First-principles data

r²SCAN+rVV10 run on tetragonal (P42/nmc) ZrO2 with Be on 3.12% of the cation sites and compensating vacancies on 1.56% of the O sites, clamped to the polar phase's (001) plane at 0% biaxial strain, in its own lowest orientation, one quasi-random Zr31BeO63 cell (remark: the tetragonal cell is distorted, and is tetragonal only on average) finished: effective coordination number of Be = 3.9, average length of bonds to Be = 1.674 Å, effective coordination number of Zr = 6.4, average length of bonds to Zr = 2.142 Å, effective coordination number of O = 3.1, average length of bonds to O = 2.117 Å